Relaxed structures from a DFT study of Mn on Si's site at the 90° Shockley partial in Si (Fd-3m)

They can include metastable forms and reference structures, such as a clean host or a free molecule. Learned potentials proposed many of the starting structures, and made any amorphous part.

The defect in the dipole's cell (MnSi575, net moment 3 μB), relaxed in r2SCAN:
576
Lattice="18.8433 -18.9121 -0.0004 21.0148 18.9121 -0.0003 0 0 15.3992" pbc="T T T"
Si 16.46 -12.983 0.041
Si 23.083 -12.989 0.047
Si 18.675 -12.198 0.038
Si 25.256 -12.154 0.042
Si 11.933 -9.842 0.026
Si 18.641 -9.837 -0.001
Si 7.472 -6.652 0.048
Si 9.704 -5.784 0.045
Si 30.739 3.39 0.038
Si 30.726 5.805 0.029
Si 32.955 6.672 0.039
Si 26.259 9.049 0.002
Si 21.786 9.85 -0.001
Si 28.494 9.861 0.027
Si 15.161 12.178 0.037
Si 21.75 12.211 0.037
Si 17.338 13.003 0.037
Si 23.966 12.998 0.046
Si 21.005 -16.15 0.098
Si 16.562 -15.343 0.078
Si 9.694 -3.368 0.067
Si 31.825 -2.917 0.081
Si 5.062 -2.747 0.106
Si 35.368 2.766 0.083
Si 8.647 2.898 0.13
Si 4.339 3.569 0.101
Si 17.236 15.355 0.089
Si 23.866 15.358 0.088
Si 19.414 16.162 0.091
Si 37.953 -0.39 0.165
Si 2.474 0.403 0.185
Si 35.703 0.41 0.206
Si 4.732 -0.392 0.257
Si 31.514 -0.621 0.358
Si 9.088 0.619 0.534
Si 29.336 -0.481 1.222
Si 11.359 0.63 1.427
Si 15.754 -0.392 1.697
Si 13.15 -3.469 1.826
Si 19.914 -3.537 1.841
Si 26.453 -3.546 1.829
Si 15.452 -2.737 1.825
Si 22.157 -2.735 1.843
Si 22.517 -0.395 1.81
Si 18.02 0.396 1.764
Si 24.841 0.364 1.818
Si 18.295 2.746 1.822
Si 25.023 2.724 1.85
Si 11.776 2.912 1.788
Si 27.323 3.438 1.849
Si 20.534 3.547 1.837
Si 13.991 3.6 1.807
Si 14.052 5.94 1.847
Si 15.297 -9.832 1.926
Si 21.95 -9.838 1.923
Si 28.518 -9.794 1.873
Si 17.529 -9.05 1.919
Si 24.147 -9.027 1.915
Si 30.722 -6.762 1.874
Si 17.563 -6.686 1.88
Si 24.173 -6.678 1.88
Si 19.797 -5.897 1.876
Si 26.38 -5.895 1.859
Si 13.086 -5.849 1.879
Si 28.639 -2.73 1.876
Si 27.36 5.836 1.883
Si 20.637 5.907 1.872
Si 29.605 6.635 1.946
Si 16.258 6.708 1.869
Si 22.872 6.693 1.882
Si 9.685 6.801 1.865
Si 29.612 9.039 1.95
Si 16.278 9.053 1.908
Si 22.9 9.058 1.918
Si 11.895 9.828 1.873
Si 25.132 9.843 1.929
Si 18.475 9.856 1.917
Si 17.692 -16.14 2.015
Si 19.89 -15.348 2.015
Si 13.099 -13.008 1.968
Si 19.787 -12.991 1.97
Si 15.323 -12.202 1.96
Si 21.985 -12.195 1.965
Si 10.816 -9.019 1.953
Si 10.827 -6.615 1.957
Si 32.905 -5.964 1.968
Si 6.316 -5.885 1.979
Si 32.837 -3.631 2.04
Si 6.242 -3.513 2.018
Si 34.976 -2.754 2.021
Si 8.463 -2.647 2.029
Si 31.971 2.675 1.989
Si 5.437 2.769 2.037
Si 34.189 3.532 1.993
Si 7.567 3.661 2.042
Si 7.507 5.993 1.972
Si 18.435 12.21 1.958
Si 25.105 12.215 1.965
Si 20.634 13.004 1.967
Si 20.527 15.36 2.011
Si 22.725 16.152 2.02
Si 1.401 -0.399 2.104
Si 39.005 0.411 2.096
Si 34.649 -0.401 2.157
Si 5.801 0.422 2.207
Si 32.384 0.337 2.281
Si 8.083 -0.31 2.393
Mn 28.458 0.083 3.331
Si 12.378 -0.301 3.421
Si 14.674 0.409 3.595
Si 12.026 -2.643 3.742
Si 19.102 -0.399 3.692
Si 21.366 0.403 3.699
Si 28.491 2.563 3.729
Si 15.001 2.753 3.723
Si 17.225 3.541 3.748
Si 10.774 3.76 3.738
Si 18.635 -9.843 3.849
Si 25.221 -9.826 3.844
Si 20.85 -9.053 3.843
Si 14.173 -9.04 3.847
Si 27.417 -9.049 3.799
Si 14.2 -6.66 3.809
Si 20.881 -6.695 3.806
Si 27.411 -6.729 3.787
Si 29.62 -6.028 3.786
Si 16.455 -5.897 3.799
Si 23.096 -5.897 3.803
Si 29.613 -3.715 3.777
Si 16.556 -3.534 3.756
Si 23.204 -3.545 3.774
Si 25.424 -2.761 3.766
Si 18.819 -2.748 3.758
Si 25.981 -0.461 3.758
Si 21.627 2.755 3.756
Si 23.893 3.534 3.761
Si 17.326 5.899 3.788
Si 23.982 5.899 3.8
Si 10.779 6.065 3.778
Si 12.996 6.748 3.775
Si 19.542 6.699 3.799
Si 26.237 6.662 3.804
Si 26.26 9.048 3.846
Si 12.996 9.07 3.795
Si 19.57 9.058 3.836
Si 15.193 9.843 3.837
Si 21.786 9.849 3.846
Si 21.004 -16.152 3.948
Si 16.548 -15.349 3.931
Si 16.453 -12.989 3.892
Si 23.081 -12.993 3.896
Si 18.668 -12.203 3.888
Si 25.254 -12.16 3.891
Si 11.936 -9.837 3.876
Si 7.474 -6.655 3.897
Si 9.705 -5.785 3.895
Si 9.695 -3.369 3.917
Si 31.708 -2.795 3.937
Si 35.35 2.761 3.939
Si 30.749 3.417 3.882
Si 30.735 5.821 3.877
Si 32.96 6.68 3.888
Si 28.496 9.857 3.876
Si 15.157 12.178 3.882
Si 21.751 12.21 3.885
Si 17.333 13.006 3.887
Si 23.966 12.997 3.894
Si 17.23 15.359 3.936
Si 23.866 15.358 3.937
Si 19.408 16.163 3.942
Si 5.063 -2.748 3.955
Si 37.929 -0.392 4.029
Si 2.474 0.402 4.036
Si 8.648 2.898 3.98
Si 4.338 3.567 3.951
Si 31.034 -0.513 4.091
Si 4.733 -0.392 4.107
Si 35.667 0.404 4.082
Si 9.092 0.619 4.383
Si 11.363 0.631 5.275
Si 28.625 -0.673 5.467
Si 15.752 -0.392 5.545
Si 22.427 -0.392 5.622
Si 18.018 0.396 5.608
Si 24.696 0.379 5.566
Si 11.778 2.912 5.636
Si 27.308 3.439 5.631
Si 28.516 -9.796 5.722
Si 30.723 -6.778 5.713
Si 17.557 -6.692 5.73
Si 24.142 -6.718 5.735
Si 26.348 -5.972 5.724
Si 13.085 -5.85 5.729
Si 19.79 -5.902 5.726
Si 26.386 -3.647 5.699
Si 13.15 -3.469 5.676
Si 19.898 -3.542 5.689
Si 28.603 -2.981 5.731
Si 15.451 -2.737 5.674
Si 22.134 -2.74 5.687
Si 18.293 2.745 5.669
Si 24.998 2.728 5.675
Si 20.531 3.547 5.681
Si 13.993 3.6 5.655
Si 27.351 5.834 5.716
Si 14.053 5.94 5.695
Si 20.636 5.907 5.718
Si 16.259 6.707 5.717
Si 22.87 6.695 5.726
Si 9.685 6.799 5.715
Si 11.897 9.816 5.719
Si 13.084 -13.017 5.82
Si 19.78 -12.998 5.819
Si 15.313 -12.211 5.811
Si 21.978 -12.207 5.816
Si 21.937 -9.855 5.774
Si 15.291 -9.839 5.777
Si 17.523 -9.056 5.769
Si 24.132 -9.056 5.768
Si 10.814 -9.022 5.803
Si 10.827 -6.617 5.808
Si 6.317 -5.886 5.827
Si 32.89 -5.945 5.793
Si 32.811 -3.601 5.84
Si 31.933 2.668 5.84
Si 7.507 5.991 5.822
Si 29.6 6.628 5.794
Si 29.61 9.034 5.802
Si 16.277 9.052 5.754
Si 22.9 9.059 5.765
Si 25.132 9.843 5.773
Si 18.475 9.856 5.764
Si 18.434 12.211 5.804
Si 25.106 12.215 5.811
Si 20.634 13.002 5.814
Si 17.688 -16.144 5.863
Si 19.886 -15.353 5.864
Si 6.243 -3.513 5.866
Si 34.957 -2.751 5.858
Si 8.465 -2.647 5.878
Si 39.005 0.408 5.943
Si 5.438 2.768 5.886
Si 34.164 3.52 5.85
Si 7.567 3.66 5.893
Si 20.527 15.358 5.857
Si 22.725 16.151 5.868
Si 1.401 -0.401 5.953
Si 34.485 -0.42 5.966
Si 32.125 0.291 6.049
Si 5.804 0.421 6.055
Si 8.086 -0.31 6.242
Si 12.379 -0.301 7.271
Si 27.893 0.343 7.436
Si 14.675 0.411 7.446
Si 19.087 -0.398 7.544
Si 25.643 -0.412 7.532
Si 27.418 -6.751 7.649
Si 29.638 -6.082 7.647
Si 16.451 -5.9 7.649
Si 16.551 -3.537 7.606
Si 23.179 -3.545 7.622
Si 25.396 -2.763 7.611
Si 18.812 -2.75 7.609
Si 12.026 -2.642 7.592
Si 21.343 0.407 7.55
Si 28.375 2.674 7.6
Si 15 2.755 7.573
Si 21.618 2.758 7.603
Si 17.225 3.54 7.597
Si 23.883 3.539 7.6
Si 10.776 3.76 7.588
Si 17.326 5.897 7.635
Si 23.977 5.904 7.646
Si 10.78 6.065 7.628
Si 12.998 6.745 7.626
Si 19.541 6.698 7.647
Si 26.233 6.665 7.645
Si 12.998 9.066 7.645
Si 16.449 -12.993 7.741
Si 23.08 -12.997 7.747
Si 18.665 -12.207 7.738
Si 25.253 -12.166 7.742
Si 11.927 -9.847 7.727
Si 18.632 -9.847 7.699
Si 25.22 -9.835 7.698
Si 20.846 -9.056 7.694
Si 27.419 -9.066 7.657
Si 14.167 -9.047 7.697
Si 7.473 -6.654 7.747
Si 14.196 -6.665 7.659
Si 20.872 -6.698 7.658
Si 23.085 -5.9 7.655
Si 9.704 -5.785 7.744
Si 29.648 -3.784 7.657
Si 30.718 3.378 7.746
Si 30.712 5.796 7.734
Si 32.944 6.665 7.741
Si 19.57 9.057 7.684
Si 26.258 9.05 7.691
Si 15.191 9.85 7.677
Si 21.786 9.848 7.694
Si 28.494 9.859 7.725
Si 15.151 12.189 7.712
Si 21.751 12.209 7.732
Si 17.33 13.008 7.73
Si 23.967 12.996 7.741
Si 21.004 -16.154 7.796
Si 16.544 -15.353 7.778
Si 9.695 -3.368 7.767
Si 31.761 -2.876 7.808
Si 5.064 -2.749 7.803
Si 37.888 -0.396 7.845
Si 35.344 2.757 7.781
Si 8.65 2.897 7.83
Si 4.338 3.564 7.8
Si 17.223 15.361 7.775
Si 23.868 15.356 7.783
Si 19.403 16.163 7.782
Si 2.479 0.401 7.881
Si 35.601 0.39 7.873
Si 4.737 -0.393 7.955
Si 31.273 -0.596 8.147
Si 9.093 0.619 8.234
Si 11.366 0.631 9.127
Si 29.05 -0.639 9.153
Si 15.75 -0.391 9.398
Si 26.417 -3.602 9.535
Si 13.149 -3.469 9.526
Si 19.891 -3.543 9.542
Si 28.629 -2.913 9.532
Si 15.45 -2.737 9.525
Si 22.123 -2.739 9.543
Si 22.378 -0.388 9.492
Si 18.013 0.398 9.465
Si 24.619 0.412 9.471
Si 18.291 2.747 9.52
Si 24.965 2.755 9.536
Si 11.779 2.913 9.488
Si 20.529 3.549 9.533
Si 27.263 3.502 9.531
Si 13.994 3.603 9.508
Si 14.052 5.943 9.55
Si 15.292 -9.837 9.627
Si 21.942 -9.849 9.623
Si 28.52 -9.806 9.578
Si 17.523 -9.055 9.619
Si 24.138 -9.046 9.617
Si 30.738 -6.799 9.58
Si 17.554 -6.692 9.581
Si 24.156 -6.703 9.582
Si 13.084 -5.85 9.579
Si 19.785 -5.902 9.578
Si 26.361 -5.938 9.564
Si 20.634 5.909 9.569
Si 27.333 5.877 9.58
Si 29.595 6.635 9.649
Si 16.26 6.707 9.564
Si 22.868 6.697 9.576
Si 9.686 6.792 9.568
Si 16.277 9.052 9.597
Si 22.898 9.061 9.615
Si 11.904 9.8 9.578
Si 25.13 9.845 9.622
Si 18.475 9.854 9.613
Si 18.434 12.209 9.649
Si 17.688 -16.143 9.707
Si 19.887 -15.352 9.711
Si 13.089 -13.013 9.669
Si 19.782 -12.996 9.668
Si 15.316 -12.208 9.66
Si 21.98 -12.203 9.665
Si 10.813 -9.021 9.653
Si 10.826 -6.616 9.658
Si 32.912 -5.978 9.654
Si 6.316 -5.885 9.677
Si 32.853 -3.646 9.713
Si 6.242 -3.513 9.716
Si 34.982 -2.757 9.717
Si 8.464 -2.647 9.728
Si 31.955 2.666 9.699
Si 5.438 2.766 9.736
Si 34.178 3.527 9.697
Si 7.567 3.657 9.743
Si 7.507 5.988 9.673
Si 29.609 9.039 9.652
Si 25.104 12.217 9.66
Si 20.634 13.001 9.661
Si 20.527 15.358 9.7
Si 22.725 16.149 9.712
Si 1.392 -0.403 9.785
Si 38.991 0.405 9.762
Si 34.6 -0.41 9.858
Si 5.804 0.42 9.905
Si 32.317 0.321 10.002
Si 8.085 -0.31 10.092
Si 12.382 -0.301 11.125
Si 28.039 0.327 11.107
Si 25.752 -0.397 11.331
Si 14.68 0.41 11.302
Si 25.42 -2.74 11.447
Si 12.027 -2.642 11.443
Si 19.078 -0.397 11.407
Si 21.328 0.412 11.425
Si 28.401 2.666 11.432
Si 15.003 2.754 11.425
Si 10.775 3.758 11.44
Si 18.637 -9.84 11.549
Si 25.223 -9.828 11.546
Si 27.42 -9.054 11.503
Si 14.169 -9.044 11.547
Si 20.852 -9.049 11.543
Si 14.197 -6.663 11.509
Si 20.882 -6.69 11.506
Si 27.422 -6.735 11.491
Si 29.639 -6.054 11.489
Si 16.451 -5.899 11.501
Si 23.096 -5.888 11.501
Si 29.651 -3.752 11.471
Si 16.55 -3.536 11.459
Si 23.199 -3.532 11.467
Si 18.811 -2.749 11.464
Si 21.609 2.763 11.461
Si 17.228 3.542 11.451
Si 23.87 3.552 11.467
Si 17.326 5.901 11.488
Si 23.97 5.914 11.503
Si 10.781 6.062 11.482
Si 12.997 6.748 11.484
Si 19.543 6.697 11.501
Si 26.222 6.689 11.508
Si 12.997 9.07 11.511
Si 19.57 9.057 11.535
Si 26.253 9.065 11.547
Si 15.199 9.831 11.531
Si 21.787 9.846 11.547
Si 21.004 -16.153 11.644
Si 16.557 -15.345 11.627
Si 16.457 -12.985 11.59
Si 23.081 -12.994 11.596
Si 18.672 -12.2 11.587
Si 25.254 -12.162 11.591
Si 11.93 -9.843 11.577
Si 7.473 -6.651 11.598
Si 9.705 -5.783 11.595
Si 9.695 -3.367 11.617
Si 35.362 2.765 11.631
Si 30.732 3.39 11.591
Si 4.337 3.565 11.649
Si 30.719 5.805 11.583
Si 32.951 6.67 11.59
Si 28.493 9.863 11.577
Si 15.17 12.161 11.568
Si 21.749 12.208 11.583
Si 17.341 13 11.583
Si 23.965 12.995 11.592
Si 17.246 15.352 11.628
Si 23.864 15.356 11.633
Si 19.421 16.161 11.634
Si 31.782 -2.891 11.653
Si 5.061 -2.749 11.653
Si 37.954 -0.392 11.705
Si 2.467 0.4 11.723
Si 35.707 0.41 11.741
Si 8.648 2.897 11.681
Si 4.728 -0.393 11.8
Si 31.337 -0.607 12.002
Si 9.091 0.619 12.085
Si 29.079 -0.605 12.925
Si 11.362 0.629 12.977
Si 15.757 -0.392 13.257
Si 22.436 -0.384 13.331
Si 18.024 0.397 13.333
Si 24.703 0.407 13.293
Si 11.779 2.911 13.338
Si 28.518 -9.794 13.426
Si 30.725 -6.753 13.44
Si 17.561 -6.687 13.43
Si 24.166 -6.691 13.429
Si 19.794 -5.897 13.427
Si 26.371 -5.92 13.409
Si 13.085 -5.849 13.43
Si 26.441 -3.581 13.374
Si 13.15 -3.468 13.377
Si 19.905 -3.538 13.391
Si 28.652 -2.872 13.361
Si 15.452 -2.736 13.378
Si 22.142 -2.732 13.388
Si 18.294 2.747 13.376
Si 24.985 2.754 13.38
Si 20.533 3.547 13.396
Si 27.281 3.499 13.365
Si 13.993 3.599 13.358
Si 14.054 5.939 13.401
Si 20.635 5.907 13.425
Si 27.341 5.875 13.422
Si 16.26 6.708 13.419
Si 22.87 6.693 13.439
Si 9.686 6.801 13.417
Si 11.894 9.834 13.435
Si 13.099 -13.005 13.518
Si 19.787 -12.992 13.518
Si 15.324 -12.201 13.51
Si 21.984 -12.197 13.514
Si 15.297 -9.832 13.476
Si 21.947 -9.843 13.472
Si 10.815 -9.019 13.503
Si 17.528 -9.05 13.469
Si 24.143 -9.035 13.465
Si 10.827 -6.615 13.508
Si 32.923 -5.997 13.499
Si 6.315 -5.884 13.528
Si 32.879 -3.675 13.547
Si 31.973 2.679 13.543
Si 34.192 3.537 13.546
Si 7.507 5.993 13.523
Si 29.599 6.638 13.497
Si 29.611 9.041 13.501
Si 16.279 9.053 13.458
Si 22.899 9.058 13.471
Si 25.13 9.845 13.481
Si 18.477 9.854 13.466
Si 18.438 12.208 13.506
Si 25.103 12.217 13.515
Si 20.636 13.002 13.515
Si 17.697 -16.139 13.56
Si 19.893 -15.348 13.561
Si 6.24 -3.512 13.566
Si 34.998 -2.761 13.56
Si 8.462 -2.647 13.578
Si 1.409 -0.4 13.647
Si 39.018 0.412 13.632
Si 5.436 2.769 13.585
Si 7.566 3.66 13.592
Si 20.529 15.358 13.558
Si 22.727 16.15 13.568
Si 34.668 -0.407 13.685
Si 32.415 0.345 13.802
Si 5.796 0.421 13.753
Si 8.08 -0.31 13.94
Si 28.082 0.34 14.89
Si 12.377 -0.302 14.973
Si 14.671 0.409 15.15
Si 25.805 -0.394 15.189
Si 27.426 -6.715 15.34
Si 23.103 -5.882 15.349
Si 29.643 -3.65 15.348
Si 16.559 -3.533 15.308
Si 23.213 -3.526 15.314
Si 18.824 -2.747 15.314
Si 25.437 -2.732 15.289
Si 12.024 -2.643 15.293
Si 19.124 -0.398 15.262
Si 21.401 0.4 15.286
Si 28.411 2.674 15.27
Si 15.001 2.753 15.275
Si 21.633 2.754 15.316
Si 17.224 3.542 15.302
Si 23.9 3.525 15.33
Si 10.774 3.759 15.288
Si 17.326 5.899 15.34
Si 10.78 6.065 15.329
Si 12.996 6.748 15.328
Si 25.228 -9.818 15.395
Si 14.171 -9.042 15.397
Si 20.855 -9.045 15.392
Si 27.424 -9.039 15.352
Si 14.2 -6.661 15.359
Si 20.888 -6.686 15.355
Si 29.626 -5.981 15.356
Si 16.456 -5.896 15.35
Si 23.984 5.894 15.359
Si 19.541 6.699 15.352
Si 26.238 6.663 15.366
Si 12.997 9.071 15.352
Si 19.57 9.058 15.388
Si 15.195 9.843 15.389
